Computed values

crystal, symmetry, functional, net spin moment [Bohr magnetons per atom]
HfNi, Pnma, DFT-r2SCAN, 0.00
bismuth(V) fluoride, I4/m, r2SCAN+D4, 0.00